- unsupported 6-cation-layer HfO2 (101) slab cleaved from the tetragonal P42/nmc phase, indexed on a 3.6 × 3.6 × 5.2 Å cell, with 2 H2O taken up on each face, doped with 2 N for O and 1 O vacancy per 45 Å² cell, dopants in the second cation layer at the face with the lower vacuum level before doping: r2SCAN+rVV10 (remark: this method missed its lab check; includes the doped film's leaving its phase) dopant E_seg vs. mid-film position (favorable if negative) 0.045 eV per N
- ZrSiO4 [I41/amd], vacancy of Zr, charge -1, spin 1/2, about C1 symmetry, nucleus: Si with 4 O at 1.61 to 1.70 Å, 1.7 Å from the atom with the most spin: HSE06 (remark: this charge is never the stable one; the state is in doubt; the isotropic part lacks core polarization) ²⁹Si isotropic hyperfine coupling constant 32.9 MHz, ²⁹Si anisotropic HFCC A_aniso (A∥ = A_iso + 2A_aniso) -1.01 MHz
- amorphous Ga-Zn oxide (Ga:Zn = 1:1), Ga atom (bonded to 4 O; 3.00 Å from the defect) at interstitial H (charge -1; as a hydroxyl; nearest metals Ga at 2.3 Å, Zn at 2.4 Å, Zn at 2.6 Å, Zn at 2.7 Å and Zn at 2.9 Å): r²SCAN (remark: such values missed their lab check; a learned potential made the glass; metals trap two of the electrons) NQCC C_Q for Ga-71 -19.0 MHz, η_Q 0.63
- amorphous Si2N2O, reaction Si-O + CH3OH → Si-OCH3 + H-O of one molecule with one Si-O bond, mean over 3 typical bonds: r2SCAN+rVV10 (remark: barely checked against measurements; a learned potential made the glass; probably about 0.2 eV too low, to judge by coupled cluster on molecules; at some sites the attacked bond doesn't fully break; at some sites a higher saddle may lie on the way; at some sites it includes the molecule's move from another atom, where it may react more easily) activation energy E_a from the lowest-energy pre-reaction state at the bond 2.26 eV
- dissociation of adsorbed N(CH3)2 into CH3NCH2* and H* on Al-terminated ZrAl3(110) (D0₂₃ structure): RPBE//rev-vdW-DF2 energy barrier for the surface reaction from the adsorbed initial state 1.46 eV
- Si2CN4 [Aea2], Ag substitutional on Si: DD-RSH-CAM (remark: less sure for a partly filled d or f shell) E(-2/-3) - E_VBM 4.35 eV, E_CBM - E(-2/-3) 3.11 eV
- clean bixbyite In2O3(111) surface, Hf atom (bonded to 4 N, and to O of the surface) of intact adsorbed Hf(NEtMe)4, adsorption density 0.56 nm⁻²: HSE06 ΔSCF on r2SCAN+rVV10 geometries (remark: its lab check passed, but had no case like this; its calibration, in a metal, may not carry over; less sure for a transition metal in a compound) Hf 4f7/2 core-level binding energy (CLBE, from the surface's pre-adsorption vacuum level, aligned to one measured peak) 20.87 eV
- bare Ir(111) surface, band of the C-H stretch of CH2 bonded to C and Ir (the lower in wavenumber of 2 such; one mode per cell) at the reacting site after the step ZnEt* → Zn* + Et* (earlier: ZnEt2 dissociates at its bond to Et), A_cell = 1.0 nm²: rev-vdW-DF2 (remark: such values missed their lab check in r2SCAN+rVV10; the product may have lower forms) harmonic vibrational wavenumber ν̃ 2856 cm⁻¹
- I-covered Nb(110) at a coverage of 6.5 I atoms/nm², starting from the clean surface, reaction 1/2 I2(g) → I(surface), A = 0.92 nm² per surface cell: RPBE//r2SCAN+rVV10 (remark: r2SCAN+rVV10 missed its lab check) avg. reaction energy, zero to current coverage -2.07 eV, mean ΔE_rxn from 4.3 nm⁻² up to this coverage -1.52 eV
- the aqueous cleavage of the Mo-O bond of MoO2(OH)-OMoO2OH (a cluster model of MoO3) by HBr, 3 further explicit waters, etchant at 1 mol/L, its parts already together, a path on which the metal first binds the new group: LC-ωPBE-D3(BJ)/SMD//B3LYP-D4 (remark: this method missed its lab check; the change with temperature is unreliable; the vibrations don't confirm a saddle; the metal has fewer neighbors than in many solids, so may react far more easily than its film; the metal may hold too few waters; ωB97M-V's barriers on metals are below measured ones; forms with a further bridge, which can be much lower, were left out) log10(k_Eyring/s⁻¹) per bond at 80 °C with 1 mol/L pre-associated etchant 5.5
- C [Fd-3m], N on C's site next to a vacancy of C, charge 0, spin 1/2, about Cs symmetry, nucleus: C with 4 C at 1.53 to 1.55 Å, 4.41 Å from the atom with the most spin: HSE06 (remark: may be spin-contaminated) isotropic HFCC for ¹³C -26.6 MHz, ¹³C anisotropic hyperfine parameter b (A∥ = a + 2b) -4.07 MHz, Voronoi atomic spin population ρ -0.033 electrons, net s-electron spin within the atom's projector augmented-wave sphere -0.004 electrons, net p-electron spin within the atom's projector augmented-wave sphere -0.021 electrons
- ZrN [Fm-3m], Sb substitutional on N, element-rich limits at μ_i = μ_i(pure element) or where a vacancy formation energy reaches zero, other compounds neglected: optB86b-vdW on r2SCAN geometries (remark: not checked against measurements) solution energy of Sb under Zr-rich conditions, relative to bulk Sb 5.93 eV, solution energy of Sb under N-rich conditions, relative to bulk Sb 8.75 eV